compound  symmetry  case  theory  nearest-neighbor distance averaged over all atoms [Å]  slab thickness d between the centres of the outermost atoms [Å]  minimum distance between any two atoms [Å]
GeSiO4  Pc  (010) surface, 7.1 Å film  GGA-PBE  1.635  6.510  1.626
MoNb(100) slab  Cmmm  8.0 Å thick film  GGA-PBEsol  2.657  6.282  2.596
FePd (iron palladium)  R3̄m  (101̄0)-oriented surface, 3.9 Å thick film  GGA-PBEsol  2.464  2.865  2.310
Cs₃BrI₂(100) slab  Cmmm  6.3 Å thick film  GGA-PBEsol  3.712  3.405  3.620